{"compound": "S substituting for Si at the coincidence interface of Pnma NiSi(010) with two sheets of graphene", "system": "one solute atom per 1.13 nm², matched at 4:21 surface cells, rotated by 12.6°, graphene strained by 2.4% and 1%", "method": "r²SCAN+rVV10", "remark": "not checked against measurements; an idealized interface, with no sites tried inside the graphene", "bulk-to-free-surface segregation energy of a substitutional solute, bulk NiSi to NiSi fracture surface (negative ⇒ segregation favoured) [eV]": -2.19}